Computed values

Ca3MgC6 [Pm] by PET-MAD-S 1.6 (machine-learned potential) (remark: doubtful: the cell and its end members may not have kept one structure) -> Mg2C3–Ca2C3 mixing energy (Pnnm endmembers as reference) 10.16 meV atom⁻¹